protolysis of Ir(Me-amd)(CO)2 by HCl in the gas phase, giving IrCl(CO)2 and HMe-amd, HMe-amd: N,N'-dimethylacetamidine, Me-amd: N,N'-dimethylacetamidinate by ωB97X-D3(BJ) => singlet TS entropy relative to isolated reactants (T = 298 K, p = 1 bar) -161.9 J/(mol K), ZPE(TS) − ΣZPE(isolated reactants) for the singlet path 12.5 kJ/mol
bimolecular gas-phase insertion step SiF2 + SiH2I2 → SiHF2SiHI2 by ωB97X-D3(BJ) => singlet TS entropy relative to isolated reactants (T = 298 K, p = 1 bar) -163.2 J/(mol K), ZPE(TS) − ΣZPE(isolated reactants) for the singlet path 0.5 kJ/mol
gas-phase reaction Hf(CH3O)3Cp + SiH(OSiH3)3 → HfH(CH3O)3 + Si(OSiH3)3(cyclo[CHCHCHCHCH]), second reactant: a molecular model of a hydride; surface modeled: silica by ωB97X-D3(BJ) (remark: another of the model's groups binds in the highest saddle, which may lie too low) => singlet TS entropy relative to isolated reactants (T = 298 K, p = 1 bar) -230.5 J/(mol K), ZPE(TS) − ΣZPE(isolated reactants) for the singlet path 5.3 kJ/mol
the gas-phase protolysis SiHF2N(CH3)2 + HF → SiF3N(CH3)2 + H2 by ωB97X-D3(BJ) => singlet TS entropy relative to isolated reactants (T = 298 K, p = 1 bar) -153.7 J/(mol K), ZPE(TS) − ΣZPE(isolated reactants) for the singlet path 1.3 kJ/mol
protolytic cleavage of a ligand from HfF4 by CH3CH(CH3)OH yielding Hf(CH3CH(CH3)O)F3 and HF in the gas phase by ωB97X-D3(BJ) => singlet TS entropy relative to isolated reactants (T = 298 K, p = 1 bar) -169.6 J/(mol K), ZPE(TS) − ΣZPE(isolated reactants) for the singlet path -1.7 kJ/mol
gas-phase ligand exchange between SnH3Cl and AlH3 to form SnH4 and AlH2Cl by ωB97X-D3(BJ) => singlet TS entropy relative to isolated reactants (T = 298 K, p = 1 bar) -135.7 J/(mol K), ZPE(TS) − ΣZPE(isolated reactants) for the singlet path 9.0 kJ/mol
gas-phase reaction SiH(CH3)3 + CH3SH → SiH(CH3)2(SCH3) + CH4 by ωB97X-D3(BJ) => singlet TS entropy relative to isolated reactants (T = 298 K, p = 1 bar) -161.1 J/(mol K), ZPE(TS) − ΣZPE(isolated reactants) for the singlet path 0.7 kJ/mol
the gas-phase protolysis BBr3 + (CH3)3CNH2 → BBr2NHC(CH3)3 + HBr by ωB97X-D3(BJ) => singlet TS entropy relative to isolated reactants (T = 298 K, p = 1 bar) -174.6 J/(mol K), ZPE(TS) − ΣZPE(isolated reactants) for the singlet path -0.2 kJ/mol
the gas-phase ligand exchange SiF4 + SiH2Cl2 → SiHF3 + SiHCl2F by ωB97X-D3(BJ) => singlet TS entropy relative to isolated reactants (T = 298 K, p = 1 bar) -152.5 J/(mol K), ZPE(TS) − ΣZPE(isolated reactants) for the singlet path 4.6 kJ/mol
gas-phase reaction WCl6 + CH3SH → W(CH3S)Cl5 + HCl by ωB97X-D3(BJ) (ωB97X-V for some structures) => singlet TS entropy relative to isolated reactants (T = 298 K, p = 1 bar) -160.7 J/(mol K), ZPE(TS) − ΣZPE(isolated reactants) for the singlet path -3.8 kJ/mol
oxidative addition Pt(PF3)3(g) + CH4(g) → PtH(CH3)(PF3)3(g) by ωB97X-D3(BJ) => singlet TS entropy relative to isolated reactants (T = 298 K, p = 1 bar) -134.5 J/(mol K), ZPE(TS) − ΣZPE(isolated reactants) for the singlet path -2.5 kJ/mol
gas-phase ligand exchange between Si(CH2CH3)(CH3)3 and Zn(C2H5)2 to form Si(CH2CH3)2(CH3)2 and Zn(C2H5)(CH3) by ωB97X-D3(BJ) => singlet TS entropy relative to isolated reactants (T = 298 K, p = 1 bar) -216.5 J/(mol K), ZPE(TS) − ΣZPE(isolated reactants) for the singlet path 6.1 kJ/mol
the gas-phase protolysis Ta(CH3)3Cl2 + HI → Ta(CH3)2Cl2I + CH4 by ωB97X-D3(BJ) => singlet TS entropy relative to isolated reactants (T = 298 K, p = 1 bar) -157.8 J/(mol K), ZPE(TS) − ΣZPE(isolated reactants) for the singlet path 5.7 kJ/mol
the gas-phase protolysis GeH3NH2 + NH3 → GeH2(NH2)2 + H2 by ωB97X-D3(BJ) => singlet TS entropy relative to isolated reactants (T = 298 K, p = 1 bar) -151.6 J/(mol K), ZPE(TS) − ΣZPE(isolated reactants) for the singlet path -3.5 kJ/mol
gas-phase insertion Pt(MeCp)(CH3)3 + SiF2 → Pt(SiF2CH3)(MeCp)(CH3)2 by ωB97X-D3(BJ) => singlet TS entropy relative to isolated reactants (T = 298 K, p = 1 bar) -191.3 J/(mol K), ZPE(TS) − ΣZPE(isolated reactants) for the singlet path 5.2 kJ/mol
the gas-phase insertion W(CH3)6 + SiCl2 → W(SiCl2CH3)(CH3)5 by ωB97X-D3(BJ) (ωB97X-V for some structures) => singlet TS entropy relative to isolated reactants (T = 298 K, p = 1 bar) -178.2 J/(mol K), ZPE(TS) − ΣZPE(isolated reactants) for the singlet path 1.9 kJ/mol
gas-phase reaction MoCp2 + Si(OH)(OSiH3)3 → MoH(OSi(OSiH3)3)Cp2, second reactant: a molecular model of a lone silanol; surface modeled: silica by ωB97X-D3(BJ) => singlet TS entropy relative to isolated reactants (T = 298 K, p = 1 bar) -231.6 J/(mol K), ZPE(TS) − ΣZPE(isolated reactants) for the singlet path 0.9 kJ/mol
the gas-phase protolysis TiI4 + PH3 → Ti(PH2)I3 + HI by ωB97X-D3(BJ) => singlet TS entropy relative to isolated reactants (T = 298 K, p = 1 bar) -132.6 J/(mol K), ZPE(TS) − ΣZPE(isolated reactants) for the singlet path -3.4 kJ/mol
gas-phase protolysis TiCpCl3 + HCl → TiCl4 + CpH by ωB97X-D3(BJ) => singlet TS entropy relative to isolated reactants (T = 298 K, p = 1 bar) -155.0 J/(mol K), ZPE(TS) − ΣZPE(isolated reactants) for the singlet path -8.2 kJ/mol
gas-phase reaction Ir(Me-amd)(CO)2 + CH3 → Ir(CH3NC(CH3)NCH2)(CO)2 + CH4, Me-amd: N,N'-dimethylacetamidinate by ωB97X-D3(BJ) => entropy of the doublet transition state relative to the separated reactants at 298 K and 1 bar -133.5 J/(mol K), ZPE contribution to ΔH‡ relative to the separated reactants on the doublet surface -2.2 kJ/mol
the gas-phase ligand exchange B(CH3)3 + Si(CH3)3(N(CH3)2) → B(CH3)2(N(CH3)2) + Si(CH3)4 by ωB97X-D3(BJ) => singlet TS entropy relative to isolated reactants (T = 298 K, p = 1 bar) -231.3 J/(mol K), ZPE(TS) − ΣZPE(isolated reactants) for the singlet path 17.3 kJ/mol
gas-phase reaction Ru(OH)F4 + H2O → Ru(OH)2F3 + HF by ωB97X-D3(BJ) => quartet-path activation entropy (298 K, 1 bar) relative to the isolated reactants -166.1 J/(mol K), zero-point contribution to the activation enthalpy from separated reactants, quartet path 5.0 kJ/mol
vapor-phase conversion of Al(C2H5)3 and NH2 into Al(C2H4)(C2H5)2 and NH3 by an abstraction mechanism by ωB97X-D3(BJ) => entropy of the doublet transition state relative to the separated reactants at 298 K and 1 bar -163.4 J/(mol K), ZPE contribution to ΔH‡ relative to the separated reactants on the doublet surface 4.4 kJ/mol
the gas-phase silylation RuOF4 + SiHCl3 → RuO(SiCl3)F3 + HF by ωB97X-D3(BJ) => singlet TS entropy relative to isolated reactants (T = 298 K, p = 1 bar) -164.0 J/(mol K), ZPE(TS) − ΣZPE(isolated reactants) for the singlet path -5.8 kJ/mol